formula & symmetry & system & theory & remark & result \\
\hline
ScHf3Pt2 & Pmc2_1 & - & GGA-PBEsol & - & volume 19.8 Å³/atom \\
Ga3BN2P2 & P3m1 & neutral B vacancy (V_{B}), 32-atom cell & GGA-PBEsol & - & density of states within about 0.4 eV of the Fermi level 0.127 states/eV per atom \\
Ca2Cu3InGa4 & P-4m2 & Pb on the In site (Pb_{In}), 1 in 4 & r²SCAN & - & substitution energy 0.51 eV \\
Ba2ZnAl & R3m & In on the Al site (In_{Al}), 1 in 7 & GGA-PBEsol & - & density of states within about 0.4 eV of the Fermi level 1.125 states/eV per atom \\
Ca6CuPtAu & P312 & - & r²SCAN & - & density of states within about 0.4 eV of the Fermi level 0.544 states/eV per atom \\
Ca2MnN3 & P-1 & (001) surface, 11.5 Å film & GGA-PBEsol & - & work function 2.94 eV \\
Cs2AgCl7 & I4/mmm & - & GGA-PBEsol & - & elastic constant C33 36.81 GPa; elastic constant C44 3.74 GPa; Poisson's ratio (Hill average) 0.315 \\
ordered Cd0.5Zn0.5Si0.5Ge0.5As2 & I-4 & - & PET-OMat-S (machine-learned potential) & - & bulk modulus 58 GPa \\
ZrGe3 (001) & Cmcm & 11.5 Å film & HSE & - & calculated band gap 0.00 eV \\
ordered Ge0.8Si0.2 & I4_1/amd & neutral Si vacancy (V_{Si}), 50-atom cell, Si-rich & GGA-PBEsol & doubtful & formation energy 2.51 eV \\
Au6Cu3Ga2 & P-1 & neutral Au vacancy (V_{Au}) (next to 6 Au, 4 Cu and 2 Ga), 33-atom cell & HSE & - & density of states within about 0.4 eV of the Fermi level 0.241 states/eV per atom \\
CrOCl & Pmmn & free-standing 2D crystal, 1 layer & LDA+U & - & ionization energy 6.69 eV \\
CaCu3Si4O12 & Im-3 & - & r²SCAN & - & bulk modulus 277 GPa \\
LaInF6 & Fm-3m & Cl on the F site (Cl_{F}), 1 in 24 & SevenNet-l3i5+D3(BJ) (machine-learned potential) & - & substitution energy 2.00 eV \\
In2Al5P4Sb3 & Cm & neutral P vacancy (V_{P}) (site 2 of 4), 70-atom cell & r²SCAN & - & mean outward shift of the defect site's first shell of neighbours -0.309 Å; largest shift of a host atom 0.667 Å \\
Ba2InTaO6 & Fm-3m & Sr substituting for Ba, 1 in 8 & GGA-PBEsol & - & lattice constant a 8.256 Å; mean distance from the doped site to its 12 nearest neighbours 2.894 Å; change in volume per atom -0.522 % \\
LiScPdSn & F-43m & neutral antisite Sc on the Li sublattice (Sc_{Li}), 32-atom cell & r²SCAN & - & mean outward shift of the defect site's first shell of neighbours 0.068 Å; largest shift of a host atom 0.082 Å \\
ZrTiN & C2/m & (010) surface, 6.3 Å film & HSEsol & - & work function 3.09 eV \\
CaIrIn4 & Pmma & (001) surface, 14.9 Å film & r²SCAN & - & calculated band gap 0.00 eV \\
La3Ag2 & Fmmm & - & MACE-MPA-0 (machine-learned potential) & - & shear modulus (Hill average) 16.76 GPa; Young's modulus (Hill average) 43.57 GPa; elastic constant C11 54.74 GPa; elastic constant C12 30.11 GPa; elastic constant C13 27.45 GPa; elastic constant C33 48.48 GPa \\
BaCaAsP & P3m1 & - & GGA-PBEsol & - & shear modulus (Hill average) 25.80 GPa; Young's modulus (Hill average) 65.06 GPa; energy of mixing from BaCaAs2 and BaCaP2 in the P-6m2 structure 8.088 meV/atom; Poisson's ratio (Hill average) 0.261; longitudinal speed of sound in a polycrystal 4.446 km/s; transverse speed of sound in a polycrystal 2.529 km/s \\
YAuSi (11-20) & P6_3mc & 6.4 Å film & HSE & - & calculated band gap 0.00 eV \\
CuI3 & P-1 & neutral I vacancy (V_{I}) (site 2 of 3), 32-atom cell & GGA-PBEsol & - & density of states within about 0.4 eV of the Fermi level 0.550 states/eV per atom \\
ScAuSn & P63mc & (10-10) surface, 7.8 Å film & GGA-PBEsol & - & density of states within about 0.2 eV of the Fermi level 0.681 states/eV per atom \\